At the PET-OMAD-S (machine-learned potential) level, orthorhombic W2IrPt (Cmmm, no. 65) shows a Voigt–Reuss–Hill shear modulus of 179.0 GPa, a Young's modulus E in the Hill approximation of 455.2 GPa, a VRH Poisson's ratio of 0.272, a polycrystalline longitudinal elastic wave velocity vl of 5.207 km s⁻¹, a shear sound speed (polycrystalline) of 2.916 km s⁻¹ and a θD from the mean sound velocity of 392.8 K.
According to r²SCAN, CaCd2Ga2N4 (Cm) has an avg. NN distance at the Cd site (4 neighbors) of 2.333 Å.
According to PBEsol, tetragonal Y4Ir2AgAuC2 (I4/mmm, no. 139) has a D(E) averaged from about 0.2 eV below to about 0.2 eV above EF of 0.304 states/eV per atom.
At the HISS level, orthorhombic PtAg2Cu (Cmmm, no. 65) shows a lowest optical phonon frequency at Γ (imaginary shown as negative) of 57.53 cm⁻¹.
According to PBEsol, L12 zirconium trialuminide (at 3 GPa) has a lowest optical phonon frequency at Γ (imaginary shown as negative) of 224.2 cm⁻¹.
As measured, unstrained ZnS (phase not stated) has an electronic permittivity of 5.13 (single crystal, square of refractive index extrapolated to long wavelength, prism refraction). As measured, unstrained ZnS (zincblende, F-43m) has a refractive index of 2.37 (average index). According to PBEsol, 10H-zinc sulfide (+0.75% biaxial strain in the (11-20) plane) has a lowest optical phonon frequency at Γ (imaginary shown as negative) of 27.18 cm⁻¹, a direction-averaged optical dielectric constant of 6.088 and a n∞ (orientational average) of 2.467.
At the PET-OMAD-S (machine-learned potential) level, Ta4ZrNbW2Co4 (Amm2) (-0.75% biaxial strain in the (001) plane) shows an atomic volume of 15 Å3/atom.
According to LDA, triclinic GaBrI2 (P-1, no. 2) (at 8 GPa) has an atomic volume of 26 Å3/atom.
At the PET-MAD-S 1.6 (machine-learned potential) level, trigonal Li3YAs2 (P-3m1, no. 164) shows an atomic volume of 17 Å3/atom.
According to r²SCAN, TiCrSe2 (P-31m) (remark: doubtful: it relaxed to a cell whose proportions differ from the given one's by over 8%) has an atomic volume of 19 Å3/atom.
At the PET-MAD-S 1.6 (machine-learned potential) level, orthorhombic ScPb (Cmcm, no. 63) (remark: without LO-TO splitting) shows a top zone-centre optical mode of 202 cm⁻¹.
According to r²SCAN, Pt3SeS3Te2 (P3m1) (-1.2% biaxial strain in the (0001) plane) has a calculated energy gap of 0.0 eV.